Simulation summary

The reaction O-H* + BCl3 + H2O → O-BCl2* + HCl + H2O (first ligand exchange) on low-cristobalite SiO2(101) carrying 4.9 single (Q³) SiOH groups per 100 Å² (simulation cell of area 1.63 nm²) was studied in r2SCAN+rVV10, where its reaction-induced change in the cell's outward surface dipole, with any gaseous byproduct removed, relative to the surface before the step equals -0.10 e Å.
Within r2SCAN+rVV10, the etch step (*Si)(*SiF)2SiF + Cl2(g) → (*Si)(*SiF)SiClF + *SiClF (Cl2 breaking the Si-Si chain bond) on Si(110), with one F on each top Si atom (1.25 nm² cell) is found to have a Δμ per cell along the outward normal (final minus initial surface, any gaseous product removed) of 0.03 e Å.
The etch step (*Ge)SiF3 + H2O(g) → *GeH + SiF3(OH)(g) (H2O breaking the last Si-Ge back bond) on H/Ge(111) at a coverage of one H on every top-layer Ge atom (in-plane cell area of 1.25 nm²) was studied in r2SCAN+rVV10, where its change in outward dipole moment per cell from the initial surface to the transition state equals 0.44 e Å, its partial atomic charge (Hirshfeld) of the reacting Ge in the transition structure equals -0.07 e, its partial atomic charge (Hirshfeld) of the reacting Si in the transition structure equals 0.60 e, its partial atomic charge (Hirshfeld) of the reacting O in the transition structure equals -0.14 e, its partial atomic charge (Hirshfeld) of the reacting H in the transition structure equals 0.08 e and its Δμ per cell along the outward normal (final minus initial surface, any gaseous product removed) equals 0.27 e Å.